First-principles data

Formula & Symmetry & Method & Remark & Result \\
\hline
orthorhombic BaMgF$_{4}$(010) on an orthorhombic BaZnOS(010) substrate & - & r²SCAN+rVV10 with HSE06 band edges & - & valence band offset E$_{v}$(BaMgF$_{4}$) − E$_{v}$(BaZnOS) -4.54 eV; conduction band offset E$_{c}$(BaMgF$_{4}$) − E$_{c}$(BaZnOS) 1.54 eV \\
F-43m CuI(100) on F-43m CdS(100), fit 2 & - & r²SCAN+rVV10 & - & separation work 1.46 J/m2; shortest distance across the interface 2.21 Å; dipole potential step across the interface -0.152 eV \\
film of cubic Au(100) on hexagonal WC(10$\bar{1}$0), coincidence cell 3 & - & r²SCAN+rVV10 & - & separation work 2.84 J/m2; shortest distance across the interface 2.18 Å; Φ(Au) − Φ(WC) -0.361 eV \\
orthorhombic CuSe$_{2}$(010) on orthorhombic AlGaN$_{2}$(100) [wurtzite (11-20)], coincidence cell 2 & - & r²SCAN+rVV10 with HSE06 band edges & this method failed a lab check: a barrier's change between two metals on one substrate & Φ$_{Bn}$ 2.83 eV; Φ$_{Bp}$ 1.56 eV \\
D019 Ti$_{3}$In & No. 194 & r2SCAN meta-GGA & - & atomic volume 18.0 Å³ per atom \\
In0.8125Ga0.1875As0.875Sb0.125/AlSb on InAs(001) & - & HSE06 with spin–orbit coupling & - & conduction band offset E$_{c}$(AlSb) − E$_{c}$(In$_{0.8125}$Ga$_{0.1875}$As$_{0.875}$Sb$_{0.125}$) 1.33 eV; valence band offset E$_{v}$(In$_{0.8125}$Ga$_{0.1875}$As$_{0.875}$Sb$_{0.125}$) − E$_{v}$(AlSb) -0.0846 eV; theoretical energy gap of In$_{0.8125}$Ga$_{0.1875}$As$_{0.875}$Sb$_{0.125}$ 0.177 eV; theoretical energy gap of AlSb 1.42 eV \\
film of hexagonal ZnO(0001)A on trigonal SnS$_{2}$(0001) & - & r²SCAN+rVV10 & - & separation work 0.534 J/m2; shortest distance across the interface 1.59 Å; dipole potential step across the interface -0.665 eV \\
GaAs0.375Sb0.625/Al0.8125Ga0.1875As0.4375Sb0.5625 on InP(001) & - & HSE06 with spin–orbit coupling & - & conduction band offset E$_{c}$(Al$_{0.8125}$Ga$_{0.1875}$As$_{0.4375}$Sb$_{0.5625}$) − E$_{c}$(GaAs$_{0.375}$Sb$_{0.625}$) 0.411 eV; valence band offset E$_{v}$(GaAs$_{0.375}$Sb$_{0.625}$) − E$_{v}$(Al$_{0.8125}$Ga$_{0.1875}$As$_{0.4375}$Sb$_{0.5625}$) 0.429 eV; theoretical energy gap of GaAs$_{0.375}$Sb$_{0.625}$ 0.648 eV; theoretical energy gap of Al$_{0.8125}$Ga$_{0.1875}$As$_{0.4375}$Sb$_{0.5625}$ 1.49 eV \\
film of cubic CaF$_{2}$(110) on tetragonal ZnSiAs$_{2}$(110) & - & r²SCAN+rVV10 & - & separation work 0.859 J/m2; shortest distance across the interface 1.70 Å; dipole potential step across the interface -2.28 eV \\
cubic SrMg(110) on orthorhombic Rh$_{2}$S$_{3}$(100) & - & r²SCAN+rVV10 with HSE06 band edges & this method failed a lab check: a barrier's change between two metals on one substrate & Φ$_{Bn}$ 0.450 eV; Φ$_{Bp}$ 0.695 eV \\
film of hexagonal Cd(0001) on hexagonal AlN(0001)A, coincidence cell 3 & - & r²SCAN+rVV10 & - & shortest distance across the interface 2.21 Å; dipole potential step across the interface 0.842 eV \\
TaN on In2AsP(110) & - & r²SCAN with HSE06 band edges & this method failed a lab check: a barrier's change between two contacts on one III–V crystal; this method failed a lab check: a barrier's change between two nitrides or other such compounds on Si or Ge & Φ$_{Bn}$ -0.187 eV; Φ$_{Bp}$ 0.938 eV \\